| Compound | Space group | Case | Theory | Remark | Result |
|---|---|---|---|---|---|
| amorphous Al2O3 bearing 7.2 OH groups per square nanometer | - | F atom (bonded to Si; accepting an H bond from O; one of 2 alike) of intact adsorbed SiF2, coverage 0.90 per nm² | PBEsol ΔSCF on r2SCAN+rVV10 geometries | not checked against measurements; one small patch, and a learned potential made the glass; the surface is metastable, as it has a lower form; a bond of the surface opens | F 1s core-electron binding energy shift (ΔCEBE) relative to F bound to Si in an isolated SiF2 molecule -2.51 eV |
| monoclinic HfO2 | P21/c | Sn on Hf's site next to interstitial F, charge -3, atom: F with 3 Hf at 2.19 to 2.73 Å, 8 O at 2.33 to 2.82 Å and 1 Sn at 2.52 Å, part of the defect | HSE06 ΔSCF on r2SCAN geometries | such values missed their lab check, which had only other elements | F 1s binding energy minus that of fluorine substituting for oxygen in charge state +1 -2.62 eV |